PBEsol on HSE06 geometries gives B on Mg's site next to a vacancy of Mg in MgO (Fm-3m) (charge 0, spin 1/2, about Cs symmetry, nucleus: Mg with 6 O at 2.00 to 2.23 Å, 2.23 Å from the atom with the most spin) (remark: HSE06, which gave the structure, may spread the hole too far) a ²⁵Mg nuclear quadrupole coupling constant of 2.25 MHz and a Voronoi spin population of the atom of 0.005 electrons.